| Formula | Space group | Case | Method | Remark | Result |
|---|---|---|---|---|---|
| RhPd5(010) surface | Cmmm, orthorhombic | 5.8 Å film | r²SCAN | - | average DOS within approximately ±0.2 eV of the Fermi level 2.097 states/eV per atom |
| TaZn8(100) surface | I4/mmm, tetragonal | 16.3 Å film | GGA-PBEsol | - | average DOS within approximately ±0.2 eV of the Fermi level 0.365 states/eV per atom |
| Hf2Ta2C3(11-20) surface | R3m, rhombohedral | 4.8 Å film | BEEF-vdW | - | average DOS within approximately ±0.2 eV of the Fermi level 0.746 states/eV per atom |
| Ti2FeIn | - | (110) film, about 8 Å thick (on the ordered crystal's own axes), with Al for the outermost In | r²SCAN | - | average DOS within approximately ±0.2 eV of the Fermi level 0.912 states/eV per atom |
| MnRh2Ga(110) surface | Fm-3m, cubic | 4.2 Å film | r2SCAN+rVV10 | doubtful | average DOS within approximately ±0.2 eV of the Fermi level 0.796 states/eV per atom |
| GdAl2Si2(11-20) surface | P-3m1, trigonal | 6.3 Å film | EV93 | - | average DOS within approximately ±0.2 eV of the Fermi level 0.329 states/eV per atom; DOS spin polarization near E_F 4.44 %; maximum local spin moment 6.808 Bohr magnetons |
| La2Mo2C3(010) surface | C2/m, monoclinic | 3.4 Å film | GGA-PBEsol | - | average DOS within approximately ±0.2 eV of the Fermi level 0.789 states/eV per atom |
| NbSi2C3 | Imm2 | (100) surface, 9.4 Å film | GGA-PBEsol | - | average DOS within approximately ±0.2 eV of the Fermi level 0.330 states/eV per atom |
| CaAu4Ag2 | I4/mmm | (101) surface, 4.3 Å film | r2SCAN+SOC | - | average DOS within approximately ±0.2 eV of the Fermi level 0.359 states/eV per atom |
| LaPtBN | P4/nmm | (100) surface, 9.5 Å film | HSE | doubtful | average DOS within approximately ±0.2 eV of the Fermi level 0.331 states/eV per atom |
| LaYAgAl(110) surface | F-43m, cubic | 10.4 Å film | GGA-PBEsol | - | average DOS within approximately ±0.2 eV of the Fermi level 1.007 states/eV per atom |
| CuInGa3(100) surface | P21/m, monoclinic | 11.9 Å film | LDA | - | average DOS within approximately ±0.2 eV of the Fermi level 0.319 states/eV per atom |
| TaSe2 | Cmce | sheet, 2 layers | HSE06+D3(BJ) | - | average DOS within approximately ±0.2 eV of the Fermi level 0.682 states/eV per atom |
| CaMgAuIn | Cmc21, orthorhombic | - | LDA | - | average DOS within approximately ±0.2 eV of the Fermi level 0.425 states/eV per atom |
| CeCoSb2 | P4/nmm, tetragonal | - | r²SCAN | doubtful | average DOS within approximately ±0.2 eV of the Fermi level 0.861 states/eV per atom; DOS spin polarization near E_F -48.78 %; maximum local spin moment 1.351 Bohr magnetons |
| ScRhAu2(100) surface | I-4m2, tetragonal | 8.1 Å film | r²SCAN | - | average DOS within approximately ±0.2 eV of the Fermi level 0.384 states/eV per atom |
| ZrRhPdAl(100) surface | I-4m2, tetragonal | 4.1 Å film | AM05 | - | average DOS within approximately ±0.2 eV of the Fermi level 0.622 states/eV per atom |
| Ir6Al2B | Fm-3m, cubic | - | GGA-PBEsol | - | average DOS within approximately ±0.2 eV of the Fermi level 0.580 states/eV per atom; isotropic shear modulus μ (Hill approximation) 136.4 GPa; Hill-averaged Young's modulus 354.3 GPa; elastic stiffness c11 460.4 GPa; elastic stiffness c12 210.2 GPa; elastic stiffness c44 144.5 GPa |
| fcc Zr(110) surface | - | 4.7 Å film | r²SCAN | - | average DOS within approximately ±0.2 eV of the Fermi level 1.153 states/eV per atom |
| Hf3C2O(100) surface | C2/m, monoclinic | 14.6 Å film | v2-sregTM | - | average DOS within approximately ±0.2 eV of the Fermi level 0.400 states/eV per atom |
| Mn2CoAl(110) surface | P4mm, tetragonal | 4.0 Å film | HSE | - | average DOS within approximately ±0.2 eV of the Fermi level 0.340 states/eV per atom; maximum local spin moment 4.098 Bohr magnetons |
| La3Al2Sn2(010) surface | Immm, orthorhombic | 9.1 Å film | GGA-PBEsol | - | average DOS within approximately ±0.2 eV of the Fermi level 0.972 states/eV per atom |
| BaAg3Sn | I4mm | - | GGA-PBEsol | - | average DOS within approximately ±0.2 eV of the Fermi level 0.412 states/eV per atom |
| Hf5Zn(110) surface | P4/mmm, tetragonal | 8.9 Å film | r2SCAN-L | - | average DOS within approximately ±0.2 eV of the Fermi level 1.316 states/eV per atom |
| TiTaNi2Si2(010) surface | Amm2, orthorhombic | 3.9 Å film | HSE | - | average DOS within approximately ±0.2 eV of the Fermi level 0.701 states/eV per atom |
| Ag9Cu(110) surface | P4/mmm, tetragonal | 6.1 Å film | HSE | - | average DOS within approximately ±0.2 eV of the Fermi level 0.248 states/eV per atom |
| In3GaTe4 | R-3m | (11-20) surface, 10.7 Å film | r²SCAN | - | average DOS within approximately ±0.2 eV of the Fermi level 0.150 states/eV per atom |
| NiCu4Al2(010) surface | Cm, monoclinic | 5.4 Å film | GGA-PBEsol | doubtful | average DOS within approximately ±0.2 eV of the Fermi level 0.373 states/eV per atom |
| Sr2Zr2Sb2OF2(100) surface | I4/mmm, tetragonal | 6.5 Å film | BLYP | - | average DOS within approximately ±0.2 eV of the Fermi level 0.491 states/eV per atom |
| Hf2Co3Ge | - | (10-10) surface slab, about 9 Å thick (on the ordered crystal's own axes), with Cu for the outermost Co | HSE | - | average DOS within approximately ±0.2 eV of the Fermi level 0.423 states/eV per atom |
| AuCu5Sn6(11-20) surface | P-31m, trigonal | 10.8 Å film | BLYP | - | average DOS within approximately ±0.2 eV of the Fermi level 0.424 states/eV per atom |
| CaAuBi2(100) surface | I4/mmm, tetragonal | 11.7 Å film | r²SCAN | - | average DOS within approximately ±0.2 eV of the Fermi level 0.449 states/eV per atom |